Computed values

monoclinic MnFePd4Al8 [#10]
functional: AM05
remark: doubtful: it includes the strain energy of another functional's geometry
formation enthalpy: -0.58 eV/atom

tetragonal RbSrCl2Br [#127]
functional: GGA-PBEsol
formation enthalpy: -2.24 eV/atom

HgZn2S3 [P3m1]
functional: GGA-PBEsol
formation enthalpy: -0.59 eV/atom

tetragonal Ir3InAl2 [#123]
functional: HSE06 hybrid DFT
remark: doubtful: it includes the strain energy of another functional's geometry
formation enthalpy: -0.85 eV/atom